Calculated properties

Compound & Space group & System & Method & Remark & Result \\
\hline
zinc-blende gallium monophosphide & - & Ga-site Sb (Sb_Ga), global-minimum configuration found for each charge state & DD-r²SCAN & not checked against measurements & relaxation volume in charge state +2 with the Fermi level at the valence band maximum 13.6 Å³; relaxation volume at charge +2, Fermi level at the bottom of the conduction band 7.9 Å³; strain derivative of the defect formation energy, dE_f/dε, for biaxial tension in the (001) plane, q = +2, EF at the VBM -88 meV/%; strain derivative of the defect formation energy under uniaxial tension along [110], charge state +2, Fermi level at the VBM -43 meV/% \\
gas-phase reaction GeH₄ + HN(CH₃)₂ → GeH₃N(CH₃)₂ + H₂ & - & - & transition-state theory with Eckart tunneling on ωB97M-V//ωB97X-D3(BJ) & this method missed its lab check on rates & log₁₀ reaction probability per collision (100 °C, high-pressure limit) -28.8; log₁₀ reaction probability per collision (200 °C, high-pressure limit) -23.6; log₁₀ reaction probability per collision (300 °C, high-pressure limit) -20.2; log₁₀ reaction probability per collision (400 °C, high-pressure limit) -17.7 \\
the reaction 1/2 [ScCl3]2(g) + 5/2 SiH2Cl2(g) → ScSi(s) + 3/2 SiHCl3(g) + 7/2 HCl(g) & - & - & ωB97M(2) with measured sublimation enthalpies and rev-vdW-DF2's formation energy of the solid & the same calculation in ωB97M-V missed its lab check & enthalpy change of the reaction at 298 K 3.60 eV \\
a free-standing (011) film of 8 cation layers cut from polar orthorhombic (Pca21) Hf0.5Zr0.5O2 & - & polar axis c, Hf and Zr in alternate planes, at -1.5% biaxial strain, bare & PBEsol on r²SCAN+rVV10 geometries & not checked against measurements & energy of the equally strained parent crystal relative to the unstrained bulk monoclinic (P21/c) phase 69.8 meV per cation \\
CoCp2 adsorbed on AlN(0001), with NH2 on three in four of the top Al atoms and NH3 on the rest & - & not dissociated, surface concentration 1.00E14 cm-2 & ωB97M-V//r²SCAN+rVV10 & not checked against measurements; the slab has an unscreened polarization field & Ead (negative values indicate attraction to the surface) -0.59 eV \\
vapor-phase conversion of CoCl₂ and Zn(C₂H₅)₂ into Co(C₂H₅)Cl and Zn(C₂H₅)Cl by exchange of ligands & - & - & collision-limit rate theory on PW6B95-D3(BJ)//ωB97X-D3(BJ) & not checked against measurements; no saddle was found, and the real rate may be far lower; the pair may be trapped as a complex & log10 k∞ at 100 °C (upper limit, k∞ in cm³ molecule⁻¹ s⁻¹) -9.6; log10 k∞ at 200 °C (upper limit, k∞ in cm³ molecule⁻¹ s⁻¹) -9.6; log10 k∞ at 300 °C (upper limit, k∞ in cm³ molecule⁻¹ s⁻¹) -9.5; log10 k∞ at 400 °C (upper limit, k∞ in cm³ molecule⁻¹ s⁻¹) -9.5 \\
CH₃CH₂OH* → CH₂CH₂OH* + H* on Mo(110) precovered with 5.3 I/nm² & - & surface cell area 1.12 nm² & RPBE//rev-vdW-DF2 & the barrier may be too high, as the path starts above the reactants' lowest state & reverse barrier referenced to the products adsorbed separately 1.02 eV; ETS relative to the gas-phase reactant 1.84 eV; TS energy shift, covered minus clean surface, gas-referenced 1.06 eV \\
PSG with a cation fraction P/(P + Si) of 1/9 (model Si₃₂P₄O₇₄) & - & reaction P-O + H2S → P-SH + H-O of one molecule with one P-O bond, at one 1.59 Å bond picked for a low transition state and for a low product, with the attacked P bonded to 4 O, and the leaving O to 1 P and 1 Si at an angle of 136° to the bond, at the transition state & r²SCAN+rVV10 & the glass is a bond-switching model; other bonds change too; the highest of 2 saddles; a higher saddle may lie on the way & net Bader charge of the phosphorus atom under attack 3.34 e; Bader charge q(O) of the leaving atom -1.53 e; net atomic charge of the molecule's S from Bader analysis -0.31 e; Bader charge q(H) of the transferred atom 0.68 e \\
adsorbate-free Ir(111) & - & surface Ir atom (bonded to 9 Ir, and to N of the adsorbate; 0.1 Å above the adsorbate-free surface's top heavy atom) beside reacted SiH2(NHtBu)2 (split into C8H20N2Si (on Ir) and 2 × H (on Ir)), adsorbed at a surface density of 0.63 × 10¹⁴ per cm² & r²SCAN+rVV10 & other products may be lower & min. Ir-Ir bond distance 2.69 Å; largest bond length d(Ir–Ir) 2.79 Å; bond length between surface Ir and adsorbate N 2.22 Å \\
CoAl (cobalt monoaluminide) & Pm3̄m, no. 221 & random distribution of aluminum vacancies, 24% Al-site defects, equivalent to 11.8 in every 100 lattice sites, spins initialized ferromagnetically & PBEsol & not fully relaxed & typical Al–Al nearest-neighbor distance 2.71 Å; typical nearest-neighbor distance from Al to Co 2.37 Å; typical Co–Co nearest-neighbor distance 2.60 Å \\
non-crystalline In–Ga–Zn oxide with [In]:[Ga]:[Zn] = 1:2:1 & - & Ga atom (neighbours O at 1.82, 1.83 and 1.87 Å; H at 1.65 Å; nearest metal Ga at 3.07 Å; 1.65 Å from the defect) at interstitial H (charge -1; as H on metal; nearest metals Ga at 1.7 Å, In at 2.1 Å, Zn at 3.5 Å, Ga at 3.6 Å and Ga at 3.8 Å) & HSE06 on r²SCAN geometries & such values missed their lab check; a learned potential made the glass; usually not the lowest form at this charge; includes a lasting rearrangement of the glass & ⁷¹Ga quadrupole coupling constant (C_Q) 4.1 MHz; electric-field-gradient (EFG) asymmetry η 0.43 \\
ZrSi2 & Cmcm & free-standing 3.22 nm thick (010) film, 21 atomic layers, both faces Si-terminated and cut 2.14 Å above the next Zr layer, 300 K, current along [001] & RPBE on rescaled r²SCAN geometries & not checked against measurements & ballistic conductance per unit width 16.6 G₀/nm; Sharvin conductance per unit area 0.398 ×10¹⁵ S/m²; ballistic conductance per unit area normalised by its bulk value 1.04; fraction of bulk conductivity at the same constant scattering time 0.932 \\
amorphous In-Ga oxide (In:Ga = 1:1) & - & O atom (bonded to 2 In and 1 Ga; 2.67 Å from the defect) at interstitial H (charge -1; as H on metal; nearest metals In at 1.8 Å, In at 2.2 Å, In at 2.5 Å, Ga at 3.0 Å and Ga at 3.2 Å) & HSE06 on r²SCAN geometries & such values missed their lab check; a learned potential made the glass; usually not the lowest form at this charge & C_Q(¹⁷O) 5.07 MHz \\
amorphous In-Ga-Zn oxide (In:Ga:Zn = 1:1:2) & - & O atom (of a hydroxyl; neighbours Ga at 1.87 Å (which has 4 O), Zn at 1.94 Å (4 O); H at 1.002 Å; 1.0 Å from the defect) at interstitial H (charge -1; as a hydroxyl; nearest metals Ga at 2.3 Å, Zn at 2.4 Å, In at 3.0 Å, Ga at 3.1 Å and In at 3.1 Å) & r²SCAN ΔSCF & a learned potential made the glass; it may ionize in a larger cell; metals trap two of the electrons, and in HSE06 such forms are almost never as stable as charge +1; without the cell's charged background, about 0.2 eV higher per unit of positive charge & oxygen 1s core-level binding energy minus its mean value in the film without defects 1.13 eV \\
the gas-phase protolysis Al(C2H5)(OH)2 + H2O → Al(OH)3 + C2H6 & - & - & CCSD(T)//ωB97X-D3(BJ) & - & molar reaction enthalpy ΔrH at T = 298 K -142.6 kJ mol⁻¹ \\
α-cristobalite SiO2(101) with 4.9 single silanols per nm² & - & band of the Si-O stretch of O bonded to Hf and Si (mixed with the Hf-O stretch of O bonded to Hf and Si; one mode per cell) at the reacting site after the step Hf-O-H* + Hf(NMe2)4 → Hf-O-Hf(NMe2)3* + HNMe2 (earlier: HfCl4 binds at O-H and loses Cl as HCl, then H2O replaces the grafted group's Cl with OH, releasing HCl (three times)), 1.6 nm² cell & r²SCAN+rVV10 & the product may have lower forms & d_avg of the bonds involved in the stretching mode 1.609 Å; Cartesian interatomic force constant along the bond 26.0 eV/Å²; relative contribution of the named vibration to the band 51 % \\
bixbyite diindium trioxide & - & defect pair of In-site Al and In-site Mo (Al_In–Mo_In), charge +1, spin 1, on the In site with 6 O at a mean 2.18 Å and the In site with 6 O at a mean 2.19 Å, about C1 symmetry, nucleus: O with 1 Mo at 2.01 Å, 1 Al at 2.15 Å and 2 In at 2.25 to 2.28 Å, 2.01 Å from the atom with the most spin & PBEsol on HSE06 geometries & not a gapped ground state in this method; the sign means little, as η is near 1 & nuclear quadrupole coupling constant of ¹⁷O -2.65 MHz \\
C-substituted perovskite SrHfO₃ (1 C on Hf sites per 8 formula units) & - & fully relaxed, space group P1 & PBEsol & not checked against measurements & lowest zone-center optical phonon frequency of the 40-atom cell without LO-TO splitting 51 1/cm; highest long-wavelength optical phonon frequency (40-atom cell, no longitudinal-transverse splitting) 1401 1/cm \\
NiSi₂ (nickel disilicide) & Fm3̄m, no. 225 & Mn diffusing interstitially & r²SCAN & - & Bader atomic charge of manganese in the transition-state configuration 0.30 e; local magnetic moment on Mn in the transition state 2.75 μB; relaxation volume ΔV_rel at the transition state 15.7 Å³; minimum Mn-Si distance at the transition state 2.22 Å; minimum Mn-Ni distance at the transition state 2.38 Å \\
V_O complex with 2 N replacing 2 neighboring O, near the a-HfO₂/a-InGaZn₄O₇ interface & - & depth in a-HfO₂ = 0.2 Å, relative to interface 1 & HSE06 & one site in one model; the defect moves or rebonds away from this site; a lower structure may be missing; involves a charge at which two N have bonded as N2 or its anion; its depth differs with its charge; not checked against measurements & passivation reaction energy, atom exchange with N₂ and O₂ molecules, negative for an exothermic reaction, with the Fermi level at mid-gap of amorphous InGaZn₄O₇ 2.51 eV \\
hexagonal boron nitride & - & defect pair of B-site Si and a N vacancy (Si_B–V_N), at the measured lattice, charge -1, spin 1/2, about C2 symmetry, nucleus: N with 2 B at 1.42 to 1.43 Å and 1 Si at 1.86 Å, 1.86 Å from the atom with the most spin, mean of 2 alike & r²SCAN on HSE06 geometries & in a test radical the isotropic part was over 25% off the all-electron value & ¹⁴N Fermi contact hyperfine constant 9.57 MHz; axial part b of the ¹⁴N hyperfine interaction (A∥ = a_iso + 2b) 1.14 MHz \\
bixbyite yttrium sesquioxide & - & defect pair of O-site N and Y-site Si (N_O–Si_Y), charge +3, C1 symmetry, local vibrational mode: the 2nd highest of 5 & RPBE at r²SCAN's lattice & its lab check passed, but had no case like this & harm. freq. 877 1/cm \\
halite-structured Al₀.₆₇Sc₀.₃₃N with a cation-site Si occupancy of 2.08% and an anion-site C occupancy of 2.08% & - & relaxed lattice parameters and positions (zero stress), one Al₃₁Sc₁₆SiCN₄₇ SQS, no configurational averaging & r²SCAN+rVV10 & this method missed its lab check & energy above the wurtzite phase 128.8 meV per formula unit \\
amorphous In-Ga-Zn oxide (In:Ga:Zn = 3:1:1) & - & O vacancy (charge 0) & r²SCAN & not checked against measurements; a learned potential made the glass; with the core hole its sign may differ; some sites may ionize in a larger cell; some sites aren't minima in HSE06; some sites include a lasting rearrangement of the glass & initial-state O 1s ⟨EB(with defect) − EB(without defect)⟩ over the same O atoms within 4 Å of the defect (average of 31 sites) 0.06 eV; lowest of 31 per-site averages of the initial-state O 1s XPS binding energy shift for oxygen within 4 Å of the defect, with respect to the same atoms in its absence -0.06 eV; initial-state O 1s binding energy shift (averaged over O atoms within 4 Å of the defect, relative to the same atoms in the defect-free structure, maximum of 31 sites) 0.31 eV; 1σ scatter of initial-state O 1s core-level binding-energy shifts over 31 sites, each averaged over the O within 4 Å of the defect, with respect to the same atoms in the defect-free structure 0.08 eV \\